1. Ga2TaBiO8 (Cmmm): SevenNet-l3i5 (machine-learned potential) G_Hill 74.07 GPa, polycrystalline Young's modulus (Hill) 193.8 GPa, isotropic Poisson ratio (VRH) 0.308, aggregate compressional wave velocity V_P 5.881 km s⁻¹, transverse sound velocity v_t of the polycrystalline aggregate 3.096 km s⁻¹, Debye temperature derived from elastic moduli 453.1 K
2. Sn2TaSe4Te2 (P3m1): rVV10 (remark: without LO-TO splitting) highest Γ-point phonon frequency 231 cm-1